Calculated properties

[BEEF-vdW on rescaled rev-vdW-DF2 geometries] Al/Ru-terminated RuAl(110) with one Ru atom in the outermost plane replaced by N, nitrogen relaxes away from the ideal site (remark: the same calculation in rev-vdW-DF2 missed its lab check on pure metals): ΔE_sub (N from NH₃(g) − 3/2 H₂(g), Ru to Ru(s)) = 1.30 eV, segregation energy relative to the equivalent site 4.2 Å below the surface (negative if this site is favored) = -1.75 eV
[r²SCAN on r²SCAN+rVV10 geometries] pristine Co(0001), C atom (bonded to O and Mo; one of 3 alike) of intact adsorbed Mo(CO)6, adsorbed at an areal density of 1.19/nm² (remark: at best metastable, as a reacted form is lower): initial-state Bader charge of C (no core hole) = 0.91 e, Bader charge on C in the core-hole state, including the charge of the hole = 0.25 e, local spin moment ms(C) in the ground state = 0.00 μB, site-resolved C spin moment after core-hole creation = -0.19 μB, Bader electron gain ΔN of the adsorbate in response to core ionization (overestimates the transferred charge) = 0.93, CLS_max − CLS_min for C 1s over like atoms (initial state) = 0.10 eV